Task: estimate the one-shot HSE06 on r²SCAN+rVV10 orbitals and geometries result for a freestanding Hf<sub>0.5</sub>Zr<sub>0.5</sub>O<sub>2</sub> membrane with (001) faces and 6 cation layers, derived from the monoclinic P21/c polymorph (Hf and Zr in alternate planes, 2×1 cell, bare, doped with 1 Ti for Hf per 53 Å² cell, dopants in the outermost cation layer at the face with the lower vacuum level before doping) (remark: not checked against measurements; includes a lasting rearrangement of the host).
Answer: energy of solution of rutile TiO<sub>2</sub> with formation of monoclinic HfO<sub>2</sub> -0.674 eV per Ti

Q: What does binary-encounter-Bethe (BEB) theory on G0W0 levels//ωB97X-D3(BJ) give for gaseous P(tBu)Cl2 (name: (tert-butyl)dichlorophosphine) (remark: not checked against measurements)?
A: The total electron-impact ionization cross section Q<sub>ion</sub>(10 eV) is 0.0953 Å², the total electron-impact ionization cross section Q<sub>ion</sub>(12 eV) is 0.589 Å², the total electron-impact ionization cross section Q<sub>ion</sub>(15 eV) is 2.98 Å², the total electron-impact ionization cross section Q<sub>ion</sub>(20 eV) is 8.17 Å², the total electron-impact ionization cross section Q<sub>ion</sub>(30 eV) is 15.4 Å² and the total electron-impact ionization cross section Q<sub>ion</sub>(50 eV) is 21.1 Å².

Task: estimate the RPBE ΔSCF on r²SCAN+rVV10 geometries result for a Hf atom (bonded to O and 11 C, and to O of the surface) of intact adsorbed Hf(MeCp)2Me(OMe) on Ru(0001) with a quarter monolayer of atomic oxygen adsorbed at hcp hollows in a (2×2) arrangement (adsorption density 0.57 nm⁻²) (remark: its lab check passed, but had no case like this; its calibration, in a metal, may not carry over; at best metastable, as a reacted form is lower; less sure for a transition metal in a compound).
Answer: BE(Hf 4f7/2) relative to the Fermi edge with single-line experimental calibration 15.76 eV

Q: What does r2SCAN meta-GGA give for an O atom (bonded to 2 Ga and 1 Zn; 2.92 Å from the defect) at an O vacancy holding one H (charge +1; as H on metal; the missing O was bonded to 2 Ga and 1 Zn; nearest metals Ga at 1.8 Å, Zn at 2.0 Å, Ga at 3.1 Å, Ga at 3.5 Å and Zn at 3.6 Å) in amorphous Ga-Zn-O with Ga:Zn = 1:1 (remark: such values missed their lab check; a learned potential made the glass)?
A: The C_Q (e²qQ/h) of ¹⁷O is 4.52 MHz and the electric-field-gradient (EFG) asymmetry η is 0.63.

Task: estimate the r²SCAN+rVV10 result for the etch step COF2(g) → COF (on 1 In and 1 O) + F (on 2 In), with the surface's In-O parted (COF2 breaking its C-F bond) on bare C-type (bixbyite) In<sub>2</sub>O<sub>3</sub>(111) (1.78 nm² surface cell).
Answer: ΔZPE_rxn (separated reactants → product) 0.03 eV

Q: What does HSE06 on r²SCAN geometries give for a Zn atom (bonded to 4 O; 3.62 Å from the defect) at an O vacancy holding one H (charge -1; as H on metal; the missing O was bonded to 2 In and 2 Zn; nearest metals Zn at 1.9 Å, In at 1.9 Å, Zn at 2.4 Å, In at 2.6 Å and Zn at 3.0 Å) in amorphous In-Zn-O with In:Zn = 1:2 (remark: such values missed their lab check; a learned potential made the glass; it may ionize in a larger cell; metals trap two of the electrons, and in HSE06 such forms are almost never as stable as charge +1)?
A: The ⁶⁷Zn quadrupole coupling C_Q (eQV_zz/h) is 22.4 MHz.

Q: What does DFT-LDA give for a perovskite (BaTiO<sub>3</sub>)_8 cell with 1 O missing and In occupying 2 of the Ti positions (lowest-energy config. found, stress = 0, SG P1, pseudocubic a ≤ b ≤ c) (remark: not checked against measurements; the cell is polar, so this may be a frozen ferroelectric's response; includes local shifts around the defects)?
A: The ionic polarization P<sub>ion</sub> (nominal charges) is 12.0 μC/cm2.

Task: estimate the r²SCAN+rVV10 result for the ligand transfer F* + SiBr4 → Br* + SiFBr3, which hands Br to a top Hf atom (originally bonded to 5 F and 3 O) on fluorinated m-HfO<sub>2</sub>(-111) with 18.3 F/nm² (1.31 nm² surface cell) (remark: this method missed its lab check on barriers; a higher saddle may lie on the way; a lower path may exist; the product has a lower form; the starting site has a lower form; the surface is metastable, as it has a lower form).
Answer: overall activation barrier including product desorption (maximum energy increase from any state to a subsequent one) 1.57 eV

Task: estimate the HSE06 on r²SCAN+rVV10 geometries result for ZrO<sub>2</sub>:Ga (Pca2₁, 6.25% cation-site substitution, 1.56% of O sites vacant for charge balance) ((111) epitaxial film, biaxial strain of +1%, alloy modelled by one Zr<sub>30</sub>Ga<sub>2</sub>O<sub>63</sub> SQS, spatially uniform switching by oxygen transit through the metal planes, via Pbcm) (remark: not checked against measurements).
Answer: transition-state energy for polarization switching, relative to the initial polar state 168.6 meV per formula unit

Task: estimate the r²SCAN ΔSCF result for N on C's site next to S on C's site in C in Fd-3m (charge +1, atom: C with 3 C at 1.51 to 1.54 Å and 1 S at 1.68 Å, 1.7 Å from the defect) (remark: such values missed their lab check; one k-point can split like atoms by about 0.3 eV).
Answer: change in carbon 1s binding energy from its perfect-crystal value 1.50 eV, initial-state contribution to the C 1s core-level shift relative to the perfect crystal 1.57 eV and core-hole screening component of the carbon 1s XPS chemical shift vs. the defect-free crystal -0.07 eV

Task: estimate the r2SCAN meta-GGA result for S on O's site next to Sn on Si's site in α-quartz SiO2 in P3221 (net spin 0 μB at charge 0 and 1 μB at charge -1) (remark: one vibration describes it poorly; such barriers missed their lab check, and real ones can be far lower).
Answer: classical barrier for electron capture at charge state 0 (configuration-coordinate diagram) 0.01 eV, Marcus barrier height for electron trapping at the defect with charge 0 0.01 eV and Marcus hole-capture barrier, q = -1 1.76 eV

Q: What does binary-encounter-Bethe (BEB) theory on G0W0 levels//ωB97X-D3(BJ) give for gaseous In(CH2Ph)Cl2 (name: (benzyl)dichloroindium) (remark: not checked against measurements)?
A: The ⟨σ<sub>ion</sub> v⟩ for Maxwellian electrons at kT_e = 2 eV is 7.8e-16 m³/s, the ⟨σ<sub>ion</sub> v⟩ for Maxwellian electrons at kT_e = 3 eV is 6.2e-15 m³/s, the ⟨σ<sub>ion</sub> v⟩ for Maxwellian electrons at kT_e = 5 eV is 3.9e-14 m³/s and the ⟨σ<sub>ion</sub> v⟩ for Maxwellian electrons at kT_e = 10 eV is 2e-13 m³/s.

Q: What does HSE06 on r²SCAN+rVV10 geometries give for antipolar Hf<sub>0.5</sub>Zr<sub>0.5</sub>O<sub>2</sub>, orthorhombic, SG 61 (Pbca) (epitaxially strained to the (011) plane of the polar phase at +2% biaxial strain, in its own lowest-energy orientation, single Hf<sub>16</sub>Zr<sub>16</sub>O<sub>64</sub> SQS) (remark: not checked against measurements)?
A: The shift of the highest occupied level from its position in the polar Pca2_1 film, using anion alignment is -0.08 eV and the anion-aligned conduction band edge, with the polar Pca21 film's conduction band edge as zero is -0.20 eV.

Task: estimate the ωB97M-V/SMD//B3LYP-D4 with 12 explicit outer waters and a learned potential's vibrations result for the aqueous conversion of [Ce(C10H12N2O8)(OH)]²⁻ (capped trigonal prismatic, doublet, ligand bound by 2 amine N and 4 carboxyl O) to [Ce(C10H12N2O8)(OH)(H2O)]²⁻ (dodecahedral, doublet, ligand bound by 2 amine N and 4 carboxyl O) (balanced by liquid water; ligand, in any protonation state: ethylenediaminetetraacetate) (remark: not checked against measurements; unsure by about 10 kJ/mol).
Answer: standard-state Gibbs free energy change (25 °C) 11.0 kJ mol⁻¹

Q: What does PBEsol ΔSCF on r²SCAN+rVV10 geometries give for a C atom (in CH3; bonded to 3 H, and to Si of the surface) of reacted HfCp2Me2 (split into C11H13FHf (with F from the slab, with no bond to the surface) and CH3 (on Si)) on β-Si3N4(0001) with 6.0 F and 6.0 NH per nm² (coverage 0.67 per nm²) (remark: not checked against measurements; other products may be lower)?
A: The core-level C 1s binding-energy shift (relative to C bonded to 3 H and Hf in gaseous HfCp2Me2) is 0.82 eV.

Task: estimate the r²SCAN+rVV10 on rev-vdW-DF2 geometries result for an ordered monolayer of the carboxylic acid C19H38O2 (R-COOH → RCOO* + H*, R = octadecyl, H* on a surface anion) on wurtzite ZnO, clean (10-10) surface (molecules packed at 4.47 per nm², 3 to a cell) (remark: not checked against measurements).
Answer: energy of reaction per attached molecule starting from the unfunctionalised substrate and the gas (negative if downhill) -3.57 eV

Q: What does BEEF-vdW on rev-vdW-DF2 geometries give for an ordered monolayer of the carboxylic acid C11H5F17O2 (R-COOH → RCOO* + ½ H2, R = 1H,1H,2H,2H-perfluorodecyl) on clean gold (111) surface (remark: this kind of calculation missed its lab check; without the herringbone reconstruction)?
A: The grafting density giving the lowest per-molecule energy (of 2.29, 2.75 and 3.43) is 3.43 molecules/nm².

Q: What does HSE06 (relaxed in HSE06) + transition-state theory with r²SCAN prefactors give for amorphous indium gallium magnesium oxide (In:Ga:Mg = 1:1:1 in atomic ratio) with interstitial hydrogen (154-atom supercell, sample 6) (remark: a learned potential made the glass; the activation energy is too high, to judge by measurements on In-Ga-Zn oxides)?
A: The activation energy for defect diffusion (charge +1, 100–400 °C) is 1.22 eV and the log10 D<sub>0</sub> (cm²/s), q = +1, 100–400 °C is -1.2.

Task: estimate the B3LYP-D4/C-PCM result for the second transition structure in the aqueous cleavage of the silicon-silicon bond of Si(OH)<sub>3</sub>-Si(SiH<sub>3</sub>)<sub>3</sub> (a cluster model of silicon) by water (3 further explicit waters, in pure water, associative path; at this point: Si-Si breaks and H transfer).
Answer: internuclear distance of the scissile Si–Si bond to the leaving group 3.199 Å and magnitude of the imaginary wavenumber 72 cm⁻¹

Q: What does ωB97M-V/C-PCM//B3LYP-D4 give for Si–O bond cleavage in SiH<sub>2</sub>(GeH<sub>3</sub>)-OH (a cluster model of SiGe) by F⁻ in aqueous solution (1 M etchant, 3 more waters treated explicitly, associative channel) (remark: this method missed its lab check)?
A: The ΔG<sub>RC</sub> relative to isolated reactants (T = 25 °C) is 20.2 kJ mol⁻¹ and the free energy ΔG of the reaction intermediate referenced to infinitely separated reactants (adduct, 25 °C) is 22.6 kJ mol⁻¹.

Task: estimate the B3LYP-D4/C-PCM result for the fourth transition structure for aqueous hydrolysis of Si-O in Si(OH)<sub>2</sub>F-OSi(OH)<sub>3</sub>, as a cluster model of SiO<sub>2</sub> (2 further explicit waters, in pure water, associative path; at this point: Si-O breaks).
Answer: length of the Si–O bond to the leaving group 2.209 Å and magnitude of the imaginary wavenumber 124 cm⁻¹

Task: estimate the r2SCAN meta-GGA result for ZnS in P63mc (wurtzite structure, in tension along [0001], other stresses relaxed).
Answer: d(Zn–S) of the most stretched bond at tensile strain ε = 12.5% 2.581 Å, d(Zn–S) of the most stretched bond at tensile strain ε = 13.3% 2.621 Å and d(Zn–S) of the most stretched bond at tensile strain ε = 15% 2.708 Å

Task: estimate the HSE06 hybrid DFT result for a pair made of Ti at the Si position and a C self-interstitial (Ti<sub>Si</sub>–C<sub>i</sub>) in 4H-SiC in P6<sub>3</sub>mc (4H polytype, charge +1, spin 1/2, on the quasi-cubic site of Si, about Cs symmetry, nucleus: Ti with 6 C at 1.98 to 2.59 Å, part of the defect, 2.31 Å from the atom with the most spin) (remark: transition-metal guests' couplings missed their lab check; this charge is never the stable one; much of the isotropic part may be the PAW potential's error; the orbital term is left out, and may be large).
Answer: ⁴⁷Ti principal hyperfine coupling constant (smallest in magnitude) 7.97 MHz, principal titanium-47 hyperfine parameter of intermediate magnitude 16.1 MHz, ⁴⁷Ti hyperfine matrix eigenvalue with the largest absolute value 25.1 MHz and core spin-polarisation contribution to the ⁴⁷Ti Fermi contact term 15.6 MHz

Task: estimate the r²SCAN+rVV10//rev-vdW-DF2 result for the reaction Ru(C6H6)* → Ru(cyclo[CCHCHCHCHCH])* + H* on Al/Ru-terminated RuAl(110) (remark: this method puts whole depositions too far uphill; an adsorbate's ring lies on the surface, and has nearly left its metal; the slab's lower magnetic state isn't used).
Answer: ΔE<sub>rxn</sub> (species adsorbed separately) -0.52 eV

Task: estimate the optB88-vdW//rev-vdW-DF2 result for Rh(acac)(CO)2 adsorbed on Rh(111) precovered with 11.4 Al per nm² (1.57 nm² cell, acac: acetylacetonate) (remark: the same calculation in rev-vdW-DF2 missed its lab check on clean surfaces; the surface itself rearranges; a bond is so stretched that an adsorbate may be little more than its pieces; it may split as it lands; the layer has a lower arrangement that the search missed; the search may have missed a lower arrangement of the layer; it binds differently on the clean surface).
Answer: E<sub>ads</sub> − E<sub>ads</sub>(clean surface), positive if weaker -1.08 eV

Task: estimate the LAK on r²SCAN geometries result for an O atom (of a hydroxyl; neighbours Zn at 2.08 Å (which has 4 O), Zn at 2.21 Å (3 O), Zn at 2.24 Å (5 O); H at 0.969 Å; 0.97 Å from the defect) at interstitial H (charge -1; as a hydroxyl; nearest metals Zn at 2.3 Å, Zn at 2.4 Å, Zn at 2.6 Å, Zn at 2.7 Å and Ga at 3.0 Å) in amorphous Ga-Zn-O with Ga:Zn = 1:2 (remark: such values missed their lab check; a learned potential made the glass; metals trap two of the electrons, and in HSE06 such forms are almost never as stable as charge +1; includes a lasting rearrangement of the glass).
Answer: C_Q (e²qQ/h) of ¹⁷O -6.93 MHz and electric-field-gradient (EFG) asymmetry η 0.18

Task: estimate the HSE06 on r²SCAN geometries result for an O atom (bonded to 2 In, 1 Ga and 1 Zn; 3.56 Å from the defect) at interstitial H (charge +1; as a hydroxyl; nearest metals In at 2.5 Å, In at 2.5 Å, In at 2.6 Å, In at 3.1 Å and Ga at 3.3 Å) in In-Ga-Zn oxide (amorphous, 3:2:1 metal atomic ratio) (remark: such values missed their lab check; a learned potential made the glass; the sign means little, as η is near 1).
Answer: C_Q (e²qQ/h) of ¹⁷O 2.14 MHz

Task: estimate the DD-r²SCAN result for a pair made of O at the N position and S at the N position (ON–SN) in zinc-blende BN (most stable geometry for each charge state) (remark: the pair may not be bound; not checked against measurements).
Answer: (0/2+) defect level above the top of the valence band 4.85 eV, pressure coefficient of the (+2/0) transition level relative to the valence band maximum 9 meV/GPa and d(E<sub>C</sub> − E<sub>T</sub>)/dp, +2/0 level -5 meV/GPa

Q: What does r²SCAN ΔSCF on r²SCAN+rVV10 geometries give for an O atom (in CH3O3S; bonded to S, and to Ti of the surface; one of 2 alike) of reacted MeSO3H (split into CH3O3S (on Ti) and H (on O)) on hydroxylated anatase TiO2(001), with 4.7 terminal OH per nm² (coverage 0.78 per nm²) (remark: not checked against measurements; the real surface's full reconstruction is left out; other products may be lower)?
A: The shift in oxygen 1s binding energy from that of oxygen bonded to sulfur in methanesulfonic acid vapor is -0.74 eV, the initial-state part of the O 1s shift (relative to O bonded to S in gaseous MeSO3H) is 1.04 eV and the final-state (screening) part of the O 1s shift (relative to O bonded to S in gaseous MeSO3H) is -1.78 eV.

Task: estimate the r²SCAN on r²SCAN+rVV10 geometries result for a surface Ge atom (bonded to Cl and 2 Ge, and to O of the adsorbate; 1.7 Å below the adsorbate-free surface's top heavy atom) beside reacted RuO4 (inserted into a surface bond) on Cl-terminated Ge(100)-(2×1) (one Cl per dimer atom) (adsorption density 0.78 nm⁻²) (remark: other products may be lower).
Answer: Bader charge on Ge in the ground state 1.04 e and Bader charge of Ge with the core hole (hole charge included) 0.93 e

Task: estimate the DD-PBE0 on HSE06 geometries result for La on Zr's site next to interstitial H in monoclinic ZrO2 in P21/c (charge +1, spin 1/2, about C1 symmetry) (remark: a lower, rearranged state exists).
Answer: spin population summed over all H atoms 0.00 electrons, spin population summed over all La atoms 0.03 electrons, spin population summed over all O atoms 1.00 electrons and spin population summed over all Zr atoms -0.03 electrons

Task: estimate the LAK on r²SCAN geometries result for a Ga atom (bonded to 4 O; 3.30 Å from the defect) at an O vacancy with one H 3.4 Å away (charge +1; as H on metal; the missing O was bonded to 2 Ga and 1 Zn; the metals nearest to the vacant site are Ga at 1.7 Å, Ga at 2.0 Å, Zn at 2.1 Å, Ga at 3.3 Å and Zn at 3.4 Å) in amorphous Ga-Zn-O with Ga:Zn = 2:1 (remark: such values missed their lab check; a learned potential made the glass; the sign means little, as η is near 1).
Answer: ⁷¹Ga C_Q 16.7 MHz